Formula; Space group; System; Method; Result
AgCu2AsS4; I-4, tetragonal; -; an optimally tuned hybrid (PBE-based, with a spin-orbit correction); theoretical excess of the least direct gap over the band gap, by the optimally tuned hybrid 0.00 eV
Cu6Ge4Si6P12S; I-43m, cubic; -; r2SCAN+rVV10; volume 18 Å³ per atom
NiGaF7; Pmma, orthorhombic; -; r2SCAN+rVV10; "shear modulus 20 GPa; Young's modulus 51 GPa"
Nb16Sn5C12; P63/mmc; -; r2SCAN+rVV10; "density 8.15 g/cm³; energy above competing phases 27 meV/atom; cohesive energy 7.19 eV/atom; states at Fermi level 0.41 per eV per atom"
V3Ru8Al3Sn2; Pm-3m, cubic; -; r2SCAN+rVV10; "density 9.51 g/cm³; energy above competing phases 53 meV/atom; cohesive energy 5.93 eV/atom; states at Fermi level 0.09 per eV per atom"
Ba23HgSb8(BO3)8; P3m1, trigonal; -; r2SCAN meta-GGA; "density 5.01 g/cm³; energy above competing phases 13 meV/atom; cohesive energy 5.39 eV/atom"
AgCu3I4; Pmn21; (210) surface; r2SCAN meta-GGA; surface energy 0.1 J/m²
Ba7LaIn4Ta4O24; P-42m, tetragonal; -; r2SCAN meta-GGA; volume 14 Å³ per atom
Y2AlIrW2O12; P21, monoclinic; -; r2SCAN meta-GGA; net moment 0.0 μB per atom
LuAgSe2; Pnma, orthorhombic; arsenic atom occupying a selenium lattice site (As(Se)); the study of a defect (r2SCAN, against HSE06's band edges); defect's formation energy in mid-gap, under the growth that favours it 1.00 eV
CsCl-type TiCo; -; -; r2SCAN meta-GGA; mean energy of a set of vacancies 2.01 eV
GaSb2; R3m; -; r2SCAN+rVV10; "shear modulus 30 GPa; Young's modulus 75 GPa"
ScPd2; P6222, hexagonal; -; r2SCAN+rVV10; "mean surface energy of the equilibrium shape 1.88 J/m²; share of the equilibrium shape on its main form of face 39 %; flatness of the equilibrium shape 1; elongation of the equilibrium shape 1.02; sphericity of the equilibrium shape 0.97; formation energy of a 5 nm particle -0.627 eV per atom"
ZnAlSbTe; R3m, rhombohedral; -; r2SCAN+rVV10; energy of formation -0.4 eV per atom
Ba14RhAg13Sb13H; P-6, hexagonal; -; HSEsol; volume 30 Å³ per atom
Sc25Te36; C2/m, monoclinic; -; r2SCAN+rVV10; volume 29 Å³ per atom
Ba3As2S6; R3c, rhombohedral; (11-20) slab, against: CdTe; band alignment (HSE06, as a correction to r2SCAN+rVV10); "barrier for electrons from CdTe by HSE06 1.94 eV; barrier for holes from CdTe by HSE06 -0.53 eV; limiting barrier from CdTe by HSE06 -0.53 eV"
Mg2S2Br3; P-1, triclinic; -; r2SCAN meta-GGA; net moment 0.0 μB per atom
Eu3PtCl3; I4132, cubic; -; r2SCAN+rVV10; "largest atomic moment 6.85 μB; magnetisation 1.27 T; size of the spin polarisation at Fermi level 100 %; lead of parallel spins over the best other order 36 meV per magnetic atom"
CsCl-type MnNi; -; (110) slab; r2SCAN meta-GGA; surface energy 2.0 J/m²
AgMg4GaS6; P3, trigonal; -; r2SCAN meta-GGA; net moment 0.0 μB per atom
CaPd4Al; I4/mmm, tetragonal; -; r2SCAN meta-GGA; net moment 0.0 μB per atom
GeI2; P-3m1; -; r2SCAN+D4; bulk modulus 16 GPa
VW6MnZn8Al16; Pm; -; r2SCAN+rVV10; "largest atomic moment 2.82 μB; magnetisation 0.00 T; size of the spin polarisation at Fermi level 0.00 %; lead of parallel spins over the best other order -47 meV per magnetic atom"